{"compound": "clean copper (111) surface", "system": "ordered monolayer of the phosphonic acid C11H25O3P (R-PO(OH)2 → RPO3H* + ½ H2, R = undecyl), 5.21 molecules per nm², 2 per cell", "method": "BEEF-vdW on rev-vdW-DF2 geometries", "remark": "this kind of calculation missed its lab check; such changes were mostly too negative", "work function shift relative to the uncoated surface [eV]": -0.91}
{"compound": "clean molybdenum (110) surface", "system": "ordered monolayer of the thiol C11H24S (R-SH → RS* + ½ H2, R = undecyl), 3.58 molecules per nm², 1 per cell", "method": "rev-vdW-DF2", "remark": "this kind of calculation missed its lab check; such changes were mostly too negative", "work function shift relative to the uncoated surface [eV]": -1.52}
{"compound": "hydroxylated α-Al2O3(0001), with 15.3 bridging OH per nm²", "system": "ordered monolayer of the aminosilane C16H21NSi (O-H* + R-SiMe2(NMe2) → O-SiMe2R* + HNMe2, R = biphenyl-4-yl), 2.04 molecules per nm², 2 per cell", "method": "rev-vdW-DF2", "remark": "this kind of calculation missed its lab check; such changes were mostly too negative", "coating-induced work function change Δφ from the vacuum level shift under flat-band conditions [eV]": 0.47}
{"compound": "pristine m-HfO2(-111)", "system": "ordered monolayer of the thiol C2H6S (R-SH → RS* + H*, R = ethyl, H* on a surface anion), 2.29 molecules per nm², 1 per cell", "method": "r²SCAN+rVV10 on rev-vdW-DF2 geometries", "remark": "this kind of calculation missed its lab check; such changes were mostly too negative", "coating-induced work function change Δφ from the vacuum level shift under flat-band conditions [eV]": -0.76}
{"compound": "clean ruthenium (0001) surface", "system": "ordered monolayer of the thiol C12H26S (R-SH → RS* + ½ H2, R = dodecyl), 3.97 molecules per nm², 1 per cell", "method": "rev-vdW-DF2", "remark": "this kind of calculation missed its lab check; such changes were mostly too negative", "work function shift relative to the uncoated surface [eV]": -1.53}
{"compound": "clean tungsten (110) surface", "system": "ordered monolayer of the alkyne C8H6 (R-C≡CH → RCC* + ½ H2, R = phenyl), 3.54 molecules per nm², 1 per cell", "method": "r²SCAN+rVV10 on rev-vdW-DF2 geometries", "remark": "this kind of calculation missed its lab check; such changes were mostly too negative", "work function shift relative to the uncoated surface [eV]": -1.07}